DFT results

formula	functional	remark	result
Si(111) covered by PtPb4	r2SCAN with HSE06 band edges	this method failed its lab check	electron barrier 0.53 eV; hole barrier 0.59 eV
Ir(100) [Fm-3m] on top of HfPdSn(100) [F-43m]	r2SCAN+rVV10	this method failed a lab check: work of separation	work of separation 4.42 J/m²
In0.1875Ga0.8125As/InP on InP(001)	HSE06 + SOC	-	electron barrier from the first layer into the second 0.219 eV; hole barrier from the first layer into the second 0.539 eV; calculated first layer's gap 0.626 eV; calculated second layer's gap 1.384 eV
crystalline TaC/ZrO2, interfacial oxygen 2 nm⁻²	r2SCAN with HSE06 band edges	a learned potential made the glass; doubtful	hole barrier 3.386 eV
TiB(001) [Pnma] on top of WC(10-10) [P-6m2]	r2SCAN+rVV10	-	work of separation 4.87 J/m²; shortest distance across 1.59 Å; contact potential -1.89 eV
3C-SiC(110) covered by AuAl2	r2SCAN with HSE06 band edges	this method failed its lab check	electron barrier 0.83 eV; hole barrier 1.39 eV
Ti2Ga3 on c-BN(110)	DFT (r2SCAN)	-	interface energy 3.63 J/m²
V2AlC(0001) [P63/mmc] on top of Sb2S3(101) [Pnma]	r2SCAN+rVV10	this method failed a lab check: work of separation	work of separation 3.23 J/m²
TiAl3(001) [I4/mmm] on top of Sb2Te3(0001) [R-3m]	r2SCAN+rVV10	this method failed a lab check: work of separation	work of separation 1.28 J/m²
Pb3O4(100) [Pbam]/Mg2Sn(110) [Fm-3m] junction	r2SCAN+rVV10 with HSE06 band edges	-	valence offset (film less substrate) -2.05 eV; conduction offset (film less substrate) -0.35 eV
AlB2(0001) [P6/mmm]/Cs2O(0001) [R-3m] interface	r2SCAN+rVV10 with HSE06 band edges	this method failed a lab check: a barrier's change between two metals on one substrate	electron barrier 1.69 eV; hole barrier 0.57 eV
CdTe(110) covered by PtGe	r2SCAN with HSE06 band edges	this method failed a lab check: a barrier's change between two contacts on one III–V crystal; this method failed a lab check: a barrier's change between two nitrides or other such compounds on Si or Ge	electron barrier 0.35 eV; hole barrier 0.89 eV